ordered Sn0.5Ge0.4Si0.1 (Cm, monoclinic), point defect Sb_Sn (site 5 of 5), x_Sb = 4% by r²SCAN -> density of states within about 0.4 eV of the Fermi level 0.137 states/eV per atom
Sn4S5Te3 (Pm), neutral S-on-Te antisite (site 2 of 3), 24-atom cell by SG4 -> density of states within about 0.4 eV of the Fermi level 0.152 states/eV per atom
Hf14Ir20PdSc14 (R3, rhombohedral) by r²SCAN -> density of states within about 0.4 eV of the Fermi level 0.335 states/eV per atom
Au4In2LaSc (R-3m, rhombohedral), point defect Pd_Au (14-fold site), 1-in-16 replacement by HSE -> density of states within about 0.4 eV of the Fermi level 0.390 states/eV per atom
δ-AuSn, point defect Zn_Au, 1-in-16 replacement by r2SCAN+D3(BJ)-ATM -> density of states within about 0.4 eV of the Fermi level 0.316 states/eV per atom
Al2Hf2Pt (P4/mbm, tetragonal) by MVS -> density of states within about 0.4 eV of the Fermi level 0.329 states/eV per atom
Ba3Fe2O8 (R-3m, rhombohedral) by GGA-PBEsol (remark: doubtful: the average over energy may be far from the value at the Fermi level itself, and can even change the other way) -> density of states within about 0.4 eV of the Fermi level 0.669 states/eV per atom
ordered Sr3Ga4.5Al6.5Zn (C222, orthorhombic), widely separated impurity pair by r²SCAN -> density of states within about 0.4 eV of the Fermi level 0.223 states/eV per atom, interaction energy of the pair (negative for attraction) 0.070 eV
Cr9Ta4 (R-3m, rhombohedral), point defect Vac_Ta^× (16-fold site), simulation box of 52 atoms by r2SCAN+rVV10 -> density of states within about 0.4 eV of the Fermi level 0.822 states/eV per atom
Ag3GeS4 (I-42m, tetragonal) by r2SCAN+D3(BJ)+SOC -> density of states within about 0.4 eV of the Fermi level 0.530 states/eV per atom
Mg2Pt3Si (R-3m, rhombohedral), point defect Mg_Si^×, simulation box of 24 atoms by HSE -> density of states within about 0.4 eV of the Fermi level 0.187 states/eV per atom
TiRuNiAl (F-43m) by M11-L -> density of states within about 0.4 eV of the Fermi level 0.768 states/eV per atom
Bi2Hf3ZnZr3 (P31m, trigonal), point defect P_Bi, 1-in-12 replacement by HSE -> density of states within about 0.4 eV of the Fermi level 0.433 states/eV per atom
Ge2Rh3Zr (P63/mmc, hexagonal), point defect O_i^×, simulation box of 36 atoms by GGA-PBEsol -> density of states within about 0.4 eV of the Fermi level 0.363 states/eV per atom
GeSc (C2/c, monoclinic), point defect Al_Ge, 1-in-14 replacement by r²SCAN -> density of states within about 0.4 eV of the Fermi level 0.488 states/eV per atom
NbS8Sn2V (P2/m, monoclinic) by HSE06+D3(BJ) -> density of states within about 0.4 eV of the Fermi level 0.038 states/eV per atom, spin polarisation near the Fermi level 39.48 %, largest spin moment on one atom 1.812 μB